First-principles data

Calculations on orthorhombic Ge₂O₅Sr (space group Pbam, No. 55) with HSE06 yield a calculated least direct gap of 4.27 eV, a calculated band gap with spin-orbit coupling of 4.21 eV, a density of 5.62 g/cm³ and an energy above competing phases of 59 meV/atom.